Relaxed structures from a DFT study of Ag at the coincidence interface of Ru(0001) with N-terminated WC-type TaN(0001)

They can include metastable forms and reference structures, such as a clean host or a free molecule. Learned potentials proposed many of the starting structures, and made any amorphous part.

A periodic cell (AgN52Ru95Ta39), relaxed in r2SCAN with the first 42 atoms held:
187
Lattice="10.8172 0 0 -5.4086 9.368 0 -5.4086 3.1227 22.3276" pbc="T T T"
Ta 5.382 3.135 19.034
Ta -2.513 3.827 19.01
Ta 0.411 4.533 19.034
Ta 3.305 5.283 19.022
Ta -4.585 6.02 19.01
Ta -1.65 6.718 19.01
Ta 1.244 7.453 19.029
Ta -6.669 8.159 19.029
Ta -3.723 8.896 19.034
Ta -0.824 9.621 19.022
Ta -8.732 10.321 19.029
Ta -5.82 11.028 19.022
Ta -2.916 11.767 19.061
N -2.916 5.522 20.111
N -0.888 3.342 20.158
N -5.817 4.856 20.158
N -0.02 6.228 20.165
N -4.975 7.676 20.165
N -2.042 8.367 20.158
N -9.161 12.029 20.165
N 2.049 4.13 20.273
N 2.893 6.957 20.268
N 0.831 9.142 20.268
N -7.063 9.834 20.268
N -4.194 10.517 20.273
N -1.194 11.285 20.273
Ru 2.553 5.537 21.945
Ru -0.228 10.146 21.945
Ru -5.663 10.25 21.945
Ru 3.923 3.107 22.012
Ru 1.165 3.283 22.012
Ru -6.988 7.843 22.005
Ru 1.131 7.888 22.005
Ru -8.298 10.202 22.005
Ru -3.017 10.175 22.012
Ru -4.207 3.129 22.051
Ru -1.509 3.239 22.06
Ru -5.596 5.445 22.06
Ru -2.916 5.522 22.095
Ru -0.198 5.599 22.051
Ru -4.342 7.836 22.051
Ru -1.642 7.881 22.06
Ru -1.567 3.183 1.75
Ru -2.923 5.525 1.733
Ru -1.575 7.868 1.749
Ru 1.131 7.882 1.748
Ru 3.825 7.858 1.748
Ru -0.229 0.833 1.787
Ru 2.478 0.842 1.8
Ru 5.201 0.838 1.785
Ru 7.906 0.835 1.762
Ru 1.136 3.189 1.801
Ru 3.841 3.177 1.801
Ru 6.565 3.172 1.758
Ru -0.222 5.549 1.759
Ru 2.482 5.537 1.791
Ru 5.188 5.521 1.752
Ru -4.296 7.851 1.754
Ru -0.222 2.403 3.909
Ru 2.474 2.406 3.929
Ru 5.18 2.406 3.913
Ru 7.895 2.401 3.885
Ru -1.576 4.748 3.866
Ru 1.123 4.746 3.906
Ru 3.821 4.74 3.905
Ru 6.53 4.742 3.863
Ru -2.937 7.092 3.86
Ru -0.229 7.097 3.881
Ru 2.467 7.092 3.916
Ru 5.171 7.082 3.879
Ru -4.285 9.431 3.901
Ru -1.583 9.438 3.9
Ru 1.127 9.437 3.906
Ru 3.831 9.423 3.908
Ru 5.164 0.85 6.042
Ru -1.589 3.194 6.033
Ru 6.521 3.195 6.036
Ru -2.942 5.535 6.012
Ru -0.242 5.539 6.038
Ru 5.169 5.531 6.036
Ru -4.303 7.867 6.032
Ru -1.597 7.874 6.03
Ru 1.111 7.872 6.043
Ru 3.814 7.867 6.037
Ru -0.241 0.846 6.052
Ru 7.874 0.847 6.053
Ru 1.105 3.195 6.071
Ru 3.825 3.185 6.07
Ru 2.463 5.544 6.068
Ru -2.951 10.21 6.059
Ru 7.853 2.429 8.129
Ru -1.604 4.758 8.133
Ru 6.515 4.759 8.133
Ru -2.958 7.095 8.13
Ru 1.092 9.418 8.138
Ru 3.82 9.432 8.145
Ru -0.266 2.396 8.201
Ru 2.449 2.408 8.187
Ru 5.182 2.392 8.209
Ru 1.111 4.765 8.184
Ru 3.802 4.755 8.182
Ru -0.244 7.099 8.152
Ru 2.45 7.115 8.215
Ru 5.15 7.095 8.152
Ru -4.321 9.44 8.186
Ru -1.595 9.441 8.176
Ru 3.818 3.131 10.21
Ru 1.142 3.262 10.224
Ru 5.173 5.444 10.205
Ru -2.944 5.539 10.182
Ru -0.253 5.616 10.2
Ru -4.374 7.83 10.213
Ru -1.691 7.913 10.21
Ru -3.049 10.222 10.223
Ru 6.518 3.212 10.277
Ru -1.508 3.309 10.257
Ru 2.491 5.503 10.33
Ru 3.839 7.787 10.305
Ru 1.015 7.856 10.313
Ag 2.448 10.224 10.326
Ru -0.391 10.209 10.375
Ru -5.607 10.261 10.36
N 4.219 1.895 12.028
N 2.08 4.094 12.013
N 2.953 6.941 12.001
N 0.826 9.102 11.991
N -6.945 9.813 12.048
N -4.123 10.519 12.036
N 7.084 2.634 12.094
N -0.838 3.354 12.125
N 5.036 4.851 12.121
N 0.009 6.181 12.109
N -4.91 7.687 12.126
N -2.02 8.348 12.133
N -2.891 5.514 12.158
Ta 2.526 2.394 13.227
Ta 3.338 5.268 13.25
Ta 1.276 7.437 13.241
Ta 5.42 3.119 13.252
Ta -2.488 3.813 13.26
Ta 0.448 4.533 13.269
Ta -4.553 6.006 13.271
Ta -1.622 6.703 13.266
Ta -6.63 8.15 13.252
Ta -3.694 8.889 13.27
Ta -0.795 9.602 13.261
Ta 2.115 10.3 13.251
Ta -5.789 11.028 13.266
N -3.73 2.624 14.736
N -0.815 3.336 14.75
N 2.096 4.065 14.73
N 4.997 4.799 14.745
N 0.025 6.231 14.741
N 2.921 6.953 14.72
N -4.976 7.684 14.748
N 0.857 9.119 14.717
N -7.052 9.83 14.727
N -4.131 10.56 14.735
N -1.232 11.29 14.729
N -2.896 5.511 14.757
N -2.047 8.404 14.751
Ta 2.51 2.394 16.145
Ta 5.415 3.116 16.141
Ta -2.485 3.829 16.139
Ta 0.429 4.548 16.145
Ta 3.335 5.275 16.139
Ta -4.569 5.999 16.141
Ta -1.647 6.718 16.141
Ta 1.261 7.437 16.138
Ta -6.646 8.157 16.142
Ta -3.726 8.883 16.147
Ta -0.816 9.605 16.142
Ta 2.093 10.318 16.137
Ta -5.809 11.036 16.145
N -3.741 2.63 17.539
N -0.823 3.338 17.538
N 4.981 4.803 17.536
N -2.905 5.517 17.522
N 0.012 6.239 17.54
N -4.989 7.684 17.541
N -2.058 8.412 17.538
N 2.08 4.067 17.561
N 2.907 6.959 17.558
N 0.844 9.129 17.557
N -7.064 9.833 17.558
N -4.142 10.562 17.563
N -1.247 11.294 17.561

A periodic cell (AgN52Ru95Ta39), relaxed in r2SCAN with the first 42 atoms held:
187
Lattice="10.8172 0 0 -5.4086 9.368 0 -5.4086 3.1227 22.3276" pbc="T T T"
Ta 5.382 3.135 19.034
Ta -2.513 3.827 19.01
Ta 0.411 4.533 19.034
Ta 3.305 5.283 19.022
Ta -4.585 6.02 19.01
Ta -1.65 6.718 19.01
Ta 1.244 7.453 19.029
Ta -6.669 8.159 19.029
Ta -3.723 8.896 19.034
Ta -0.824 9.621 19.022
Ta -8.732 10.321 19.029
Ta -5.82 11.028 19.022
Ta -2.916 11.767 19.061
N -2.916 5.522 20.111
N -0.888 3.342 20.158
N -5.817 4.856 20.158
N -0.02 6.228 20.165
N -4.975 7.676 20.165
N -2.042 8.367 20.158
N -9.161 12.029 20.165
N 2.049 4.13 20.273
N 2.893 6.957 20.268
N 0.831 9.142 20.268
N -7.063 9.834 20.268
N -4.194 10.517 20.273
N -1.194 11.285 20.273
Ru 2.553 5.537 21.945
Ru -0.228 10.146 21.945
Ru -5.663 10.25 21.945
Ru 3.923 3.107 22.012
Ru 1.165 3.283 22.012
Ru -6.988 7.843 22.005
Ru 1.131 7.888 22.005
Ru -8.298 10.202 22.005
Ru -3.017 10.175 22.012
Ru -4.207 3.129 22.051
Ru -1.509 3.239 22.06
Ru -5.596 5.445 22.06
Ru -2.916 5.522 22.095
Ru -0.198 5.599 22.051
Ru -4.342 7.836 22.051
Ru -1.642 7.881 22.06
Ru -2.904 5.521 1.737
Ru 1.15 7.876 1.75
Ru 3.845 7.851 1.749
Ru -0.208 0.827 1.787
Ru 2.497 0.835 1.807
Ru 5.219 0.833 1.785
Ru 7.925 0.829 1.752
Ru -1.549 3.178 1.754
Ru 1.152 3.182 1.798
Ru 3.858 3.17 1.798
Ru 6.582 3.166 1.76
Ru -0.205 5.543 1.76
Ru 2.501 5.53 1.788
Ru 5.21 5.515 1.753
Ru -4.275 7.846 1.757
Ru -1.555 7.864 1.752
Ru -0.178 2.387 3.916
Ru 2.518 2.388 3.928
Ru 5.219 2.393 3.916
Ru 7.936 2.387 3.883
Ru -1.535 4.734 3.868
Ru 1.164 4.733 3.904
Ru 3.865 4.729 3.899
Ru 6.572 4.731 3.867
Ru -2.894 7.081 3.879
Ru -0.188 7.085 3.882
Ru 2.509 7.078 3.9
Ru 5.211 7.069 3.883
Ru -4.242 9.416 3.908
Ru -1.543 9.427 3.906
Ru 1.171 9.424 3.905
Ru 3.871 9.41 3.903
Ru -1.52 3.171 6.044
Ru 6.595 3.167 6.043
Ru -2.879 5.516 6.024
Ru -0.176 5.517 6.038
Ru 5.238 5.51 6.035
Ru -4.236 7.839 6.037
Ru -1.52 7.848 6.041
Ru 1.184 7.858 6.037
Ru 3.88 7.851 6.038
Ru 2.536 10.191 6.049
Ru 1.171 3.178 6.061
Ru 3.89 3.173 6.061
Ru 2.527 5.519 6.051
Ru -5.592 10.193 6.057
Ru -2.878 10.192 6.088
Ru -0.158 10.195 6.051
Ru 7.959 2.381 8.149
Ru -1.518 4.73 8.136
Ru 6.601 4.726 8.133
Ru -0.143 7.067 8.149
Ru -0.149 2.365 8.197
Ru 2.556 2.402 8.166
Ru 5.246 2.378 8.189
Ru 1.199 4.736 8.19
Ru 3.888 4.736 8.172
Ru -2.863 7.077 8.151
Ru 2.542 7.072 8.195
Ru 5.238 7.069 8.157
Ru -4.248 9.403 8.153
Ru -1.492 9.404 8.166
Ru 1.198 9.406 8.191
Ru 3.899 9.407 8.193
Ru 6.688 3.116 10.205
Ru -1.434 3.229 10.216
Ru 5.253 5.412 10.207
Ru -2.882 5.51 10.184
Ru -0.17 5.587 10.205
Ru -4.317 7.756 10.24
Ru 4 3.124 10.283
Ru 1.224 3.265 10.265
Ru 2.573 5.47 10.331
Ru -1.561 7.802 10.256
Ru 3.913 7.801 10.281
Ru 1.148 7.874 10.288
Ag -2.878 10.159 10.333
Ru -0.083 10.178 10.308
Ru 2.609 10.216 10.261
Ru -5.604 10.269 10.382
N 4.143 1.958 12.03
N 2.015 4.109 12.025
N 2.871 6.958 11.962
N 0.775 9.133 12.002
N -7.108 9.866 12.014
N 6.99 2.691 12.129
N -0.92 3.36 12.141
N 4.978 4.856 12.117
N -0.038 6.2 12.11
N -4.986 7.706 12.112
N -2.096 8.382 12.1
N -4.283 10.571 12.075
N -2.937 5.54 12.161
Ta 2.452 2.413 13.236
Ta 3.28 5.297 13.248
Ta 1.22 7.455 13.239
Ta -6.704 8.17 13.24
Ta -0.862 9.627 13.244
Ta 2.038 10.324 13.237
Ta 5.344 3.141 13.271
Ta -2.55 3.844 13.26
Ta 0.384 4.55 13.27
Ta -4.614 6.03 13.265
Ta -1.675 6.733 13.264
Ta -3.774 8.912 13.265
Ta -5.874 11.045 13.275
N -3.781 2.643 14.745
N 2.048 4.081 14.731
N 4.95 4.819 14.745
N -0.017 6.249 14.74
N 2.88 6.97 14.71
N -5.022 7.697 14.739
N -2.093 8.423 14.74
N 0.809 9.137 14.714
N -7.107 9.84 14.724
N -4.184 10.573 14.745
N -1.285 11.301 14.733
N -0.863 3.352 14.757
N -2.936 5.531 14.755
Ta 2.474 2.404 16.148
Ta 5.379 3.128 16.145
Ta -2.52 3.842 16.14
Ta 0.395 4.56 16.146
Ta 3.301 5.287 16.139
Ta -4.601 6.012 16.139
Ta -1.68 6.732 16.138
Ta 1.228 7.45 16.135
Ta -6.68 8.169 16.137
Ta -3.761 8.894 16.144
Ta -0.85 9.616 16.136
Ta 2.057 10.33 16.137
Ta -5.845 11.046 16.148
N -3.763 2.638 17.54
N -0.845 3.346 17.539
N 4.96 4.812 17.536
N -2.927 5.527 17.521
N -0.009 6.247 17.539
N -5.01 7.692 17.539
N -2.08 8.42 17.535
N 2.06 4.074 17.562
N 2.888 6.967 17.555
N 0.823 9.136 17.555
N -7.085 9.838 17.558
N -4.162 10.567 17.563
N -1.268 11.299 17.561

A periodic cell (AgN52Ru95Ta39), relaxed in r2SCAN with the first 42 atoms held:
187
Lattice="10.8172 0 0 -5.4086 9.368 0 -5.4086 3.1227 22.3276" pbc="T T T"
Ta 5.382 3.135 19.034
Ta -2.513 3.827 19.01
Ta 0.411 4.533 19.034
Ta 3.305 5.283 19.022
Ta -4.585 6.02 19.01
Ta -1.65 6.718 19.01
Ta 1.244 7.453 19.029
Ta -6.669 8.159 19.029
Ta -3.723 8.896 19.034
Ta -0.824 9.621 19.022
Ta -8.732 10.321 19.029
Ta -5.82 11.028 19.022
Ta -2.916 11.767 19.061
N -2.916 5.522 20.111
N -0.888 3.342 20.158
N -5.817 4.856 20.158
N -0.02 6.228 20.165
N -4.975 7.676 20.165
N -2.042 8.367 20.158
N -9.161 12.029 20.165
N 2.049 4.13 20.273
N 2.893 6.957 20.268
N 0.831 9.142 20.268
N -7.063 9.834 20.268
N -4.194 10.517 20.273
N -1.194 11.285 20.273
Ru 2.553 5.537 21.945
Ru -0.228 10.146 21.945
Ru -5.663 10.25 21.945
Ru 3.923 3.107 22.012
Ru 1.165 3.283 22.012
Ru -6.988 7.843 22.005
Ru 1.131 7.888 22.005
Ru -8.298 10.202 22.005
Ru -3.017 10.175 22.012
Ru -4.207 3.129 22.051
Ru -1.509 3.239 22.06
Ru -5.596 5.445 22.06
Ru -2.916 5.522 22.095
Ru -0.198 5.599 22.051
Ru -4.342 7.836 22.051
Ru -1.642 7.881 22.06
Ru -2.918 5.525 1.735
Ru -1.568 7.869 1.749
Ru 1.137 7.881 1.748
Ru 3.832 7.857 1.748
Ru -0.222 0.835 1.796
Ru 2.484 0.84 1.799
Ru 5.207 0.839 1.789
Ru 7.914 0.835 1.751
Ru -1.562 3.184 1.75
Ru 1.143 3.189 1.798
Ru 3.848 3.176 1.801
Ru 6.572 3.171 1.761
Ru 2.49 5.536 1.788
Ru 5.196 5.521 1.754
Ru -0.216 5.55 1.756
Ru -4.29 7.852 1.755
Ru -0.206 2.403 3.901
Ru 2.49 2.404 3.933
Ru 5.194 2.406 3.907
Ru 7.91 2.398 3.896
Ru -1.564 4.75 3.862
Ru 1.138 4.747 3.901
Ru 3.836 4.739 3.904
Ru 6.548 4.742 3.867
Ru -2.922 7.091 3.864
Ru -0.213 7.1 3.875
Ru 2.482 7.091 3.905
Ru 5.187 7.083 3.887
Ru -4.271 9.431 3.905
Ru -1.567 9.441 3.898
Ru 1.142 9.438 3.903
Ru 3.846 9.422 3.909
Ru 7.89 0.847 6.04
Ru -1.574 3.197 6.029
Ru 6.556 3.185 6.048
Ru -2.923 5.533 6.014
Ru -0.22 5.543 6.033
Ru 5.194 5.533 6.04
Ru -4.277 7.866 6.035
Ru -1.572 7.875 6.028
Ru 1.136 7.881 6.039
Ru 3.834 7.868 6.039
Ru 2.493 0.849 6.059
Ru 5.201 0.847 6.059
Ru 1.142 3.201 6.051
Ru 3.84 3.184 6.069
Ru 2.485 5.541 6.052
Ru -5.628 10.213 6.067
Ru -0.226 2.443 8.127
Ru -1.577 4.765 8.128
Ru 6.542 4.753 8.137
Ru -2.923 7.094 8.125
Ru -0.215 7.11 8.149
Ru 2.46 2.405 8.226
Ru 5.193 2.402 8.187
Ru 7.906 2.389 8.189
Ru 1.131 4.764 8.182
Ru 3.833 4.756 8.169
Ru 2.482 7.106 8.187
Ru 5.182 7.102 8.158
Ru -4.264 9.433 8.156
Ru -1.562 9.444 8.177
Ru 1.137 9.447 8.199
Ru 3.821 9.428 8.157
Ru 3.87 3.137 10.217
Ru 6.604 3.163 10.226
Ru -1.526 3.299 10.232
Ru 5.19 5.441 10.216
Ru -2.926 5.539 10.17
Ru 2.5 5.543 10.242
Ru -0.228 5.637 10.207
Ru -4.331 7.788 10.224
Ru -1.665 7.915 10.209
Ru 1.205 3.356 10.294
Ru 3.815 7.768 10.297
Ru 1.081 7.9 10.28
Ag -5.646 10.245 10.335
Ru -2.966 10.243 10.306
Ru -0.3 10.223 10.331
Ru 2.465 10.25 10.362
N 4.203 1.901 12.02
N 2.929 6.944 12.012
N 0.825 9.11 11.989
N 7.046 2.644 12.106
N -0.853 3.312 12.104
N 2.06 4.061 12.05
N 5 4.849 12.119
N -0.015 6.174 12.118
N -4.959 7.709 12.111
N -2.04 8.357 12.121
N -7.149 9.825 12.054
N -4.103 10.55 12.067
N -2.913 5.513 12.154
Ta 1.25 7.43 13.238
Ta -6.67 8.16 13.25
Ta 2.511 2.389 13.253
Ta 5.391 3.126 13.255
Ta -2.503 3.816 13.258
Ta 0.419 4.52 13.265
Ta 3.311 5.279 13.255
Ta -4.578 6.013 13.258
Ta -1.648 6.703 13.265
Ta -3.722 8.891 13.261
Ta -0.816 9.6 13.257
Ta 2.066 10.314 13.264
Ta -5.827 11.014 13.265
N -3.75 2.635 14.742
N -0.832 3.333 14.743
N 2.076 4.065 14.739
N 4.979 4.804 14.742
N 0.005 6.23 14.743
N 2.903 6.957 14.72
N -4.994 7.684 14.743
N -2.064 8.403 14.748
N 0.832 9.115 14.722
N -7.077 9.832 14.732
N -4.151 10.557 14.741
N -1.246 11.287 14.734
N -2.914 5.513 14.752
Ta 5.402 3.119 16.142
Ta -2.499 3.83 16.138
Ta 0.415 4.548 16.145
Ta 3.32 5.276 16.14
Ta -4.582 6.001 16.137
Ta -1.661 6.717 16.139
Ta 1.246 7.437 16.138
Ta -6.66 8.158 16.141
Ta -3.74 8.882 16.145
Ta -0.83 9.604 16.142
Ta 2.079 10.32 16.144
Ta -5.823 11.034 16.143
Ta 2.496 2.393 16.152
N -3.75 2.632 17.54
N -0.831 3.337 17.537
N 4.973 4.805 17.536
N -2.915 5.518 17.521
N 0.003 6.239 17.54
N -4.997 7.684 17.54
N -2.067 8.412 17.537
N 2.072 4.068 17.563
N 2.899 6.96 17.558
N 0.835 9.128 17.558
N -7.071 9.833 17.559
N -4.151 10.561 17.564
N -1.254 11.294 17.562

A periodic cell (AgN52Ru95Ta39), relaxed in r2SCAN with the first 42 atoms held:
187
Lattice="10.8172 0 0 -5.4086 9.368 0 -5.4086 3.1227 22.3276" pbc="T T T"
Ta 5.382 3.135 19.034
Ta -2.513 3.827 19.01
Ta 0.411 4.533 19.034
Ta 3.305 5.283 19.022
Ta -4.585 6.02 19.01
Ta -1.65 6.718 19.01
Ta 1.244 7.453 19.029
Ta -6.669 8.159 19.029
Ta -3.723 8.896 19.034
Ta -0.824 9.621 19.022
Ta -8.732 10.321 19.029
Ta -5.82 11.028 19.022
Ta -2.916 11.767 19.061
N -2.916 5.522 20.111
N -0.888 3.342 20.158
N -5.817 4.856 20.158
N -0.02 6.228 20.165
N -4.975 7.676 20.165
N -2.042 8.367 20.158
N -9.161 12.029 20.165
N 2.049 4.13 20.273
N 2.893 6.957 20.268
N 0.831 9.142 20.268
N -7.063 9.834 20.268
N -4.194 10.517 20.273
N -1.194 11.285 20.273
Ru 2.553 5.537 21.945
Ru -0.228 10.146 21.945
Ru -5.663 10.25 21.945
Ru 3.923 3.107 22.012
Ru 1.165 3.283 22.012
Ru -6.988 7.843 22.005
Ru 1.131 7.888 22.005
Ru -8.298 10.202 22.005
Ru -3.017 10.175 22.012
Ru -4.207 3.129 22.051
Ru -1.509 3.239 22.06
Ru -5.596 5.445 22.06
Ru -2.916 5.522 22.095
Ru -0.198 5.599 22.051
Ru -4.342 7.836 22.051
Ru -1.642 7.881 22.06
Ru -1.556 3.191 1.75
Ru -2.912 5.531 1.733
Ru 3.838 7.862 1.747
Ru -0.215 0.838 1.787
Ru 2.492 0.846 1.8
Ru 5.212 0.844 1.79
Ru 7.919 0.842 1.751
Ru 1.149 3.195 1.797
Ru 3.853 3.182 1.798
Ru 6.576 3.179 1.755
Ru 2.495 5.542 1.785
Ru 5.202 5.527 1.762
Ru -0.21 5.558 1.757
Ru -4.283 7.856 1.758
Ru -1.564 7.875 1.754
Ru 1.146 7.886 1.753
Ru -0.195 2.414 3.894
Ru 2.502 2.417 3.925
Ru 5.206 2.419 3.913
Ru 7.92 2.413 3.881
Ru -1.548 4.761 3.861
Ru 1.148 4.759 3.898
Ru 3.85 4.755 3.903
Ru 6.558 4.756 3.869
Ru -2.912 7.104 3.878
Ru -0.202 7.114 3.884
Ru 2.495 7.103 3.915
Ru 5.197 7.095 3.889
Ru -4.257 9.444 3.903
Ru 3.857 9.436 3.901
Ru -1.555 9.452 3.905
Ru 1.154 9.45 3.906
Ru -0.203 0.865 6.048
Ru 7.918 0.864 6.039
Ru -1.545 3.213 6.029
Ru 6.569 3.205 6.032
Ru -2.893 5.552 6.01
Ru -0.2 5.565 6.031
Ru -4.254 7.893 6.034
Ru -1.555 7.892 6.044
Ru 3.855 7.899 6.035
Ru 2.504 0.864 6.063
Ru 5.217 0.874 6.066
Ru 1.153 3.218 6.057
Ru 3.867 3.203 6.06
Ru 2.503 5.563 6.051
Ru 5.215 5.555 6.058
Ru 1.16 7.899 6.054
Ru 7.925 2.435 8.142
Ru -1.532 4.782 8.128
Ru 3.839 4.783 8.139
Ru 6.598 4.767 8.111
Ru -0.188 7.133 8.149
Ru -0.192 2.43 8.172
Ru 2.515 2.445 8.189
Ru 5.22 2.442 8.215
Ru 1.164 4.798 8.17
Ru -2.912 7.113 8.154
Ru 2.526 7.12 8.204
Ru 5.199 7.146 8.161
Ru -4.26 9.474 8.177
Ru -1.536 9.468 8.182
Ru 1.162 9.47 8.185
Ru 3.867 9.462 8.175
Ru 6.691 3.125 10.232
Ru -1.465 3.271 10.216
Ru 1.213 3.312 10.217
Ru -2.84 5.546 10.197
Ru -0.187 5.658 10.196
Ru -1.63 7.932 10.213
Ru -2.967 10.264 10.2
Ru 2.578 10.284 10.234
Ru 3.854 3.113 10.28
Ag 5.251 5.527 10.298
Ru -4.259 7.936 10.258
Ru 1.11 7.941 10.263
Ru 3.834 7.947 10.331
Ru -0.235 10.233 10.337
Ru -5.571 10.295 10.335
Ru 2.486 5.555 10.354
N 4.182 1.91 12.024
N 2.038 4.081 12.025
N 2.897 6.909 11.987
N 0.797 9.108 11.996
N -7.073 9.797 11.96
N -4.19 10.521 12.019
N 7.006 2.638 12.129
N -0.893 3.331 12.127
N -0.029 6.157 12.125
N -4.981 7.651 12.094
N -2.061 8.335 12.123
N 4.976 4.76 12.205
N -2.933 5.505 12.16
Ta 2.481 2.372 13.229
Ta 1.238 7.424 13.233
Ta -6.677 8.133 13.245
Ta -3.752 8.873 13.244
Ta 2.072 10.285 13.234
Ta -5.838 11.002 13.248
Ta 5.373 3.091 13.302
Ta -2.532 3.801 13.257
Ta 0.403 4.508 13.272
Ta 3.3 5.253 13.27
Ta -4.605 5.981 13.283
Ta -1.659 6.692 13.266
Ta -0.839 9.588 13.251
N -0.846 3.322 14.747
N 2.063 4.05 14.736
N -0.003 6.221 14.742
N 2.892 6.946 14.718
N -5.01 7.671 14.737
N -2.079 8.394 14.742
N 0.827 9.109 14.713
N -7.084 9.818 14.709
N -4.168 10.543 14.724
N -1.269 11.269 14.739
N -3.761 2.614 14.75
N 4.965 4.79 14.78
N -2.925 5.503 14.758
Ta 2.484 2.383 16.146
Ta -2.507 3.82 16.14
Ta 0.406 4.539 16.146
Ta 3.31 5.267 16.149
Ta -4.591 5.993 16.146
Ta -1.669 6.71 16.139
Ta 1.238 7.43 16.135
Ta -6.669 8.15 16.137
Ta -3.751 8.874 16.139
Ta -0.84 9.595 16.139
Ta 2.071 10.31 16.135
Ta -5.833 11.026 16.138
Ta 5.391 3.106 16.157
N -3.753 2.623 17.542
N -0.837 3.331 17.537
N 4.967 4.799 17.543
N -2.919 5.512 17.523
N -0.002 6.234 17.54
N -5.004 7.682 17.539
N -2.075 8.407 17.535
N 2.065 4.06 17.563
N 2.893 6.957 17.558
N 0.831 9.124 17.555
N -7.077 9.828 17.556
N -4.158 10.555 17.56
N -1.264 11.285 17.564
